DFT results

When vanadium at the Σ5 (210)[001] symmetric tilt grain boundary in bcc molybdenum (solute swapped for a Mo atom 2.4 Å from the plane of the boundary, one per 0.89 nm² of boundary area) is calculated with r2SCAN meta-GGA (remark: this method missed its lab check), the E_seg vs. substitutional solute in bulk Mo (E_seg < 0: segregation favored) is 0.01 eV.